{"formula": "ZrPd2O6", "sg": "P-31m", "xc": "r²SCAN", "volume [Å^3/atom]": 11.3}
{"formula": "I₂Pb₃S₂", "case": "thin (110)-oriented layer, about 12 Å thick (on the ordered crystal's own axes), with Ge for the outermost Pb", "xc": "HSEsol", "E_vac − E_VBM [eV]": 6.16}